Calculated properties

| Compound | Case | Functional | Remark | Result |
|---|---|---|---|---|
| Si at the Rh(111)/TiN(001) coincidence interface | area per solute 1.00 nm², supercell with 16:11 surface cells, rotation angle 4.3°, in-plane strains in TiN of 2.4% and -0.8% | PBEsol | not checked against measurements; an idealized interface, with no sites tried inside the TiN | lowest segregation energy, referenced to a substitutional site in bulk Rh (negative values favour segregation) -0.27 eV |
| coherent Rh(111)/Ru(0001) interface doped with Ti | on the Rh site 3.3 Å from the interface, 1 solute atom per 0.75 nm², 1:1 surface cell match, 0° rotation, Ru strained by -0.6% and -0.6% | r²SCAN | not checked against measurements; an idealized interface, with no sites tried inside the Ru | E_seg vs. substitutional solute in bulk Rh (E_seg < 0: segregation favored) 0.15 eV |
| In at the Σ5 (001) twist grain boundary in fcc Rh | substituting on the most open Rh site, one solute atom per 0.72 nm² | r²SCAN | this method missed its lab check | E_seg vs. substitutional solute in bulk Rh (E_seg < 0: segregation favored) -0.66 eV |